Simulation summary

At the r2SCAN-L level, ScAu5 [P4/mmm] shows an enthalpy of formation of -0.37 eV per atom.
According to AM05, Cu4Zr2Se5S [Cm] (remark: doubtful: it includes the strain energy of another functional's geometry) has an enthalpy of formation of -0.75 eV per atom.
According to SevenNet-l3i5 (machine-learned potential), MgZnPtO4 [Imma] has an enthalpy of formation of -1.44 eV per atom.
At the HSE06 level, Si6CSn5 [C2] shows an enthalpy of formation of 0.29 eV per atom.
According to r2SCAN, AuIn2Sn [I-4m2] has an enthalpy of formation of 0.06 eV per atom.
According to vdW-DF3-opt1, Mg5HgS2Se2Te2 [P1] has an enthalpy of formation of -1.03 eV per atom.
According to HSE06, CaY2S3O [Cm] has an enthalpy of formation of -2.61 eV per atom.
At the HSE06 level, La2RhNiB2N2 [P-4m2] shows an enthalpy of formation of -1.12 eV per atom.
According to r2SCAN+D3(BJ), Cs2Rb2TeHI [Imm2] (remark: doubtful: it includes the strain energy of another functional's geometry) has an enthalpy of formation of -1.16 eV per atom.
According to PET-OMat-S (machine-learned potential), molybdenum diphosphide [C2/m] has an enthalpy of formation of -0.50 eV per atom.
At the MACE-MPA-0 (machine-learned potential) level, Al3BN2As2 [P3m1] shows an enthalpy of formation of -0.61 eV per atom.
At the PBEsol level, Sb2Ga3BP6 [Pmm2] shows an enthalpy of formation of 0.00 eV per atom.